Calculations on an antiparallel bilayer of ZrSe2 sliding from AbC AcB to AbC BaC stacking (under a vertical pressure of 2 GPa, sites lettered from the bottom, anions in capitals) with r2SCAN+rVV10 (remark: not checked against measurements) yield an energy of a shear domain wall (Frenkel-Kontorova model) of 0.887 eV/nm, an energy of a tensile domain wall (Frenkel-Kontorova model) of 1.394 eV/nm and a width of a tensile domain wall (Frenkel-Kontorova model) of 5.18 nm.
With RPBE//r2SCAN+rVV10, we obtain for the etch step *TiF + *F → TiF2(g) (the Ti is an adatom, and takes F from the terrace) on Ti(0001) whose terrace holds 7.6 F atoms per nm² (periodic surface cell, 1.19 nm² in area) (remark: not checked against measurements; its electronic state is in doubt; r2SCAN+rVV10's magnetism here may be an artefact; the open-shell product is less sure) a desorption energy of the gaseous product of 2.90 eV and a desorption energy of the gaseous product (from its lowest adsorbed form found) of 3.00 eV.
With transition-state theory on optB88-vdW//r2SCAN+rVV10, we obtain for the reaction Ru(tmm)(CO)3 → Ru(tmm)(CO)2* + CO* (Ru(tmm)(CO)3 = tricarbonyl(trimethylenemethane)ruthenium) at a full inhibitor layer of 1,2,4-triazole (bound by triazole → C2H2N3* + ½ H2; 5.6 per nm²), less one molecule per cell, on pristine TiN(100) (10 Pa gas pressure, 1.78 nm² cell) (remark: not checked against measurements; a higher saddle may lie on the way; an unconfirmed saddle; its electronic state is in doubt; with estimated vibrations) a log10 of the net rate per site in s⁻¹, ignoring competing reactions (150 °C) of -12.2, a log10 of the net rate per site in s⁻¹, ignoring competing reactions (250 °C) of -10.3 and a log10 of the net rate per site in s⁻¹, ignoring competing reactions (350 °C) of -9.3.
Calculations on Si-site Ir in β-silicon nitride (space group #176) (spin magnetic moments of 1 and 0 μB in charge states -2 and -3, respectively, metastable in charge state -2) with HISS + one-dimensional multiphonon theory with HSE06 coupling (remark: the spin is unsure; one vibration describes it poorly; the repulsion is overstated; depends on where the coupling is taken; such values missed their lab check badly, and real capture can be far faster) yield a direct multiphonon capture cross-section at 300 K (electron capture at charge -2) of 7.8e-21 cm².
With r2SCAN, we obtain for a Zn atom (bonded to 4 O; 2.85 Å from the defect) at an O vacancy (charge 0; the missing O was bonded to 2 Ga and 1 Zn; nearest metals Ga at 1.4 Å, Ga at 1.5 Å, Zn at 2.8 Å, In at 2.9 Å and In at 3.4 Å) in amorphous InGaZnO₄ (remark: not checked against measurements; a learned potential made the glass; includes a lasting rearrangement of the glass; with the core hole its sign may differ) an initial-state Zn 1s binding-energy shift (relative to its element's mean in the defect-free film) of 0.30 eV and an initial-state Zn 1s binding-energy shift (relative to the same atom without the defect) of -0.21 eV.
With optB88-vdW on rev-vdW-DF2 geometries, we obtain for an ordered monolayer of the phosphonic acid C18H39O3P (R-PO(OH)2 → RPO3* + H2, R = octadecyl) on (100) face of bare copper (coverage 5.26 molecules nm⁻², 2 per surface cell) (remark: not checked against measurements) a reaction energy per molecule (from the uncoated surface and the gas, negative if favourable) of -2.58 eV.
With r2SCAN+rVV10, we obtain for GaEt3 adsorbed on bare β-Ga2O3(010) (molecularly adsorbed at 0.73 per nm²) (remark: the surface is metastable, as it has a lower form; at best metastable, as a reacted form is lower in r2SCAN+rVV10) a shortest bond from adsorbate C to surface Ga of 2.36 Å, a shortest bond from adsorbate Ga to surface O of 2.02 Å, a largest change in Ga-C bond length on adsorption of 0.099 Å and a largest change in C-H bond length on adsorption of 0.036 Å.
Calculations on a random bcc W0.667Ti0.333 alloy with r2SCAN (remark: this method probably overstates the magnetism) yield a lattice constant a of 3.171 Å, a mean Ti-Ti bond length of 2.799 Å, a mean Ti-W bond length of 2.752 Å and a mean W-W bond length of 2.730 Å.
With optB88-vdW on rev-vdW-DF2 geometries, we obtain for an ordered monolayer of the silanetriol C12H25F3O3Si (O-H* + R-Si(OH)3 → O-Si(OH)2R* + H2O, R = 12,12,12-trifluorododecyl) on (101) surface of α-cristobalite SiO₂ with a single-silanol density of 4.9 nm⁻² (coverage 4.9 molecules nm⁻², 2 per surface cell) (remark: this kind of calculation missed its lab check; such changes were mostly too negative; the silanes aren't cross-linked) a change in work function on coating (the step in the vacuum level, with no band bending) of 2.10 eV.
With scalar-relativistic PBE0, we obtain for an isolated pair of neutral Li and Nb atoms (lowest electronic state found, classical scattering by the repulsive part of the potential, by centre-of-mass energy) (remark: not checked against measurements) a momentum-transfer cross section (at 100 eV) of 1.99 Å², a momentum-transfer cross section (at 300 eV) of 1.02 Å², a momentum-transfer cross section (at 1000 eV) of 0.438 Å² and a momentum-transfer cross section (at 3000 eV) of 0.163 Å².
With rev-vdW-DF2, we obtain for CH3C(C)O adsorbed on Ir(111) a net Bader charge on the adsorbate of -0.35 e, a work function change on adsorption (one adsorbate per 1.03 nm²) of -0.08 eV and a highest harmonic wavenumber of the adsorbate of 3057 cm-1.
With PBEsol ΔSCF on r2SCAN+rVV10 geometries, we obtain for an O atom (in OH; bonded to H, and to 3 Ru of the surface) of the adsorbed product of the step H2O → OH* + H* (H2O dissociates at a bond to H) on bare Ru(0001) (coverage 0.99 per nm²) (remark: the product may have lower forms) a core-level O 1s binding energy (from the Fermi level, calibrated to one measured line) of 531.62 eV.
Calculations on an O atom (bonded to 3 Ga; 3.72 Å from the defect) at an O vacancy holding one H (charge -1; as H on metal; the missing O was bonded to 1 In and 2 Ga; nearest metals Ga at 1.7 Å, In at 1.8 Å, Ga at 2.3 Å, Ga at 3.2 Å and Ga at 3.3 Å) in amorphous In-Ga-Zn-O (In:Ga:Zn = 1:4:1) with r2SCAN (remark: not checked against measurements; a learned potential made the glass; metals trap two of the electrons, and in HSE06 such forms are almost never as stable as charge +1; without the cell's charged background, about 0.2 eV higher per unit of positive charge; with the core hole its sign may differ) yield an initial-state O 1s binding-energy shift (relative to its element's mean in the defect-free film) of 0.56 eV and an initial-state O 1s binding-energy shift (relative to the same atom without the defect) of 0.01 eV.
With DD-r2SCAN + one-dimensional multiphonon theory with HSE06 coupling, we obtain for O-site S in monoclinic zirconia (O site type: 3 × Zr at mean 2.09 Å, spin polarization 0 μB at q = +6 and 1 μB at q = +5, metastable minimum used for q = +5) (remark: it has rearranged away from the named sites; one charge is never the lowest (negative U); an unsure charge correction; from an extrapolated curve; near or past the s-wave limit, so it only shows fast capture; such values missed their lab check badly, and real capture can be far faster) a direct multiphonon capture cross-section at 300 K (electron capture at charge +6) of 1.8e-14 cm².
Calculations on a pair made of a H interstitial defect and a C antisite on the Si site in 4H-silicon carbide (4H host, h site of the Si sublattice, 0 charge state, spin-1/2, near-Cs symmetry) with DD-PBE0 on HSE06 geometries yield a net spin on all the C atoms of 0.71 electrons, a net spin on all the H atoms of 0.05 electrons and a net spin on all the Si atoms of 0.24 electrons.
Calculations on the reaction OH* + EtSH → SEt* + H2O (EtSH = ethanethiol) on amorphous HfO₂ surface with an OH density of 6.7 nm⁻² (1.19 nm² of surface per supercell) with r2SCAN+rVV10 (remark: this method missed its lab check on barriers; an approximate top, which may be no true saddle; one patch of a glass that a learned potential made) yield an activation barrier (from the adsorbed state) of 0.37 eV and a transition-state energy (relative to the separated reactants) of -0.59 eV.
With dielectric-dependent range-separated hybrid r2SCAN, we obtain for substitutional Cd on the B site (Cd_B) in freestanding monolayer h-BN (remark: such values missed their lab check) a transition level above valence band (+1/0) of 1.29 eV, a transition level relative to the vacuum level (+1/0) of -6.56 eV, a transition level above valence band (0/-1) of 3.48 eV and a transition level relative to the vacuum level (0/-1) of -4.37 eV.
Calculations on the reaction SiH3CH3(g) → SiH2CH3* + H* (dissociative adsorption) at the two atoms of one dimer (bare Si and bare Si) on clean Si(001)-(2×1) with one Sb atom in the nearest equivalent top-layer site not bonded to the reaction site (slab model with a 2.36 nm² lateral cell) with transition-state theory on rev-vdW-DF2//r2SCAN+rVV10 (remark: r2SCAN+rVV10 missed its lab check on barriers) yield a log10 of the rate constant of crossing the barrier in s⁻¹ (from the adsorbed state, 800 °C) of 10.4 and a log10 of the rate constant of crossing the barrier in s⁻¹ (from the adsorbed state, 1000 °C) of 10.7.
Calculations on the reaction GeH2* → Ge* + H2(g) (elimination from an adsorbed fragment; the group's H leaves with one of its own H atoms) bridging neighbouring atoms of two dimers in one row (Si and Si) on otherwise H-passivated Si(001)-2×1 surface (slab model with a 2.36 nm² lateral cell) with transition-state theory on HSE06-D3(BJ)//r2SCAN+rVV10 (remark: not checked against measurements) yield a log10 of the rate constant of crossing the barrier in s⁻¹ (400 °C) of 1.6, a log10 of the rate constant of crossing the barrier in s⁻¹ (600 °C) of 4.4, a log10 of the rate constant of crossing the barrier in s⁻¹ (800 °C) of 6.2 and a log10 of the rate constant of crossing the barrier in s⁻¹ (1000 °C) of 7.4.
With CCSD(T)//ωB97X-D3(BJ), we obtain for dissociative electron ionisation of isolated SbOCl₃ to SbOCl₂⁺ + Cl + 2e⁻ (cation rearranged) (remark: not checked against measurements) a thermochemical threshold energy at 0 K of 12.14 eV.
Calculations on the gas-phase reaction ZrCl3(OiPr) → ZrCl3(OH) + propene with transition-state theory on PBE0-D3(BJ) (remark: not checked against measurements) yield a log10 of the high-pressure rate constant in s⁻¹ (200 °C) of -11.5, a log10 of the high-pressure rate constant in s⁻¹ (300 °C) of -7.1 and a log10 of the high-pressure rate constant in s⁻¹ (400 °C) of -4.0.
Calculations on the CH₂NC + O → CHNC + OH reaction with all species adsorbed on Ni(111) with r2SCAN+rVV10//rev-vdW-DF2 (remark: not checked against measurements) yield a reaction energy (each species adsorbed separately) of 0.05 eV.
Calculations on SnO₂ (P42/mnm) with a substitutional zirconium concentration of 1.7×10²¹ cm⁻³ (6.25% of the tin positions) (neutral dopants on a regular lattice, r2SCAN cell of the dopant-free crystal, SOC off) with r2SCAN (remark: not checked against measurements) yield a band velocity relative to the undoped band's (corrected for the array's band folding, conduction band, at the level that one electron per dopant would reach) of 0.98, a spectral weight kept by the unfolded band (conduction band, at the level that one electron per dopant would reach) of 92 %, a share of the band on Zr (conduction band, at the level that one electron per dopant would reach) of 1.0 % and a share of the band on the replaced atom before doping (conduction band, at the level that one electron per dopant would reach) of 3.2 %.
With ωB97X-D3(BJ), we obtain for gaseous TaCl4(NEtMe) (name: tetrachloro(ethylmethylamido)tantalum) a zero-point energy of 3.183 eV.
With PBEsol on HSE06 geometries, we obtain for a vacancy of O next to a vacancy of Zn in wurtzite ZnO (space group P63mc) (charge +1, spin 1/2, about C1 symmetry, nucleus: O with 3 Zn at 1.99 to 2.00 Å, with the most spin) an isotropic ¹⁷O hyperfine coupling a of -16.5 MHz, an axial ¹⁷O hyperfine coupling b (A∥ = a + 2b) of -56.1 MHz, a quadrupole coupling eQVzz/h of ¹⁷O of -2.92 MHz and a net spin on the atom (in its Voronoi cell) of 0.392 electrons.
With r2SCAN+rVV10, we obtain for the band of the symmetric N-H stretch of weakly hydrogen-bonded NH2 bonded to Al (one mode per cell) at the reacting site after the step N-H* + Hf(NMe2)4 → N-Hf(NMe2)3* + HNMe2 on AlN(101̄0) fully covered with Al–NH₂ and N–H groups (one adsorbate per top-layer Al or N) (computational cell 0.9 nm² in area) (remark: not checked against measurements; noisy force constants; the product may have lower forms) an infrared intensity (per cell, field normal to the surface) of 4.3 km/mol.
Calculations on an O atom (bonded to 2 In and 2 Zn; 3.39 Å from the defect) at interstitial H (charge -1; as H on metal; nearest metals Zn at 1.7 Å, In at 2.0 Å, Zn at 3.0 Å, In at 3.0 Å and Zn at 3.5 Å) in amorphous In-Ga-Zn oxide (In:Ga:Zn = 2:1:3) with HSE06 on r2SCAN geometries (remark: such values missed their lab check; a learned potential made the glass; usually not the lowest form at this charge) yield a quadrupole coupling C_Q of ¹⁷O of 2.71 MHz.
Calculations on one N atom replacing one O atom in amorphous In-Ga-Zn oxide (In:Ga:Zn atomic ratio 3:1:2) (site: O, original bonds: O–Zn 1.93 Å, O–Zn 1.94 Å, O–In 2.05 Å) with HSE06 (relaxed in HSE06) (remark: a learned potential made the glass; not checked against measurements, and a related check on crystals missed; one site in one model) yield a reaction energy of filling the O vacancy (negative if favourable) (from ½N2, charge 0 when empty and -1 when filled, Fermi level at the conduction band minimum) of 0.96 eV and a reaction energy of filling the O vacancy (negative if favourable) (from ½N2, charge +2 when empty and -1 when filled, Fermi level at the conduction band minimum) of 0.69 eV.
With r2SCAN-D4//ωB97X-D3(BJ), we obtain for the gas-phase ion-pair formation e⁻ + SeCl(NHMe) → Se(NHMe)⁺ + Cl⁻ + e⁻ (remark: not checked against measurements) a thermochemical threshold energy at 0 K of 7.16 eV.
With r2SCAN-D4//ωB97X-D3(BJ), we obtain for electron-impact dissociative attachment of IrF₃Cl gas forming IrF₂Cl and F⁻ (remark: not checked against measurements) a thermochemical threshold energy at 0 K of 0.66 eV.
With r2SCAN+rVV10 with HSE06 band edges, we obtain for a Ni interstitial defect in molybdenite (molybdenum disulfide) (space group #194) (remark: a lower state may be missing; such peaks were too low in GaN) an emission peak if radiative (electron capture at charge +1) of 1.27 eV.
Calculations on the breaking of the germanium-germanium bond in GeH(GeH₃)₂-GeH₃ (a molecular model of germanium) by the HF₂⁻ ion in water (direct reaction in 1 M etchant without forming an adduct, 3 extra explicit solvent waters) with ωB97M-V/C-PCM//B3LYP-D4 (remark: this method missed its lab check) yield a Gibbs energy of the reactant complex relative to the separated reactants (25 °C) of 43.3 kJ/mol, a Gibbs energy of the transition state relative to the separated reactants (Ge-F forms, Ge-Ge breaks and H transfer, 25 °C) of 161.8 kJ/mol and a Gibbs energy of the product complex relative to the separated reactants (25 °C) of 48.5 kJ/mol.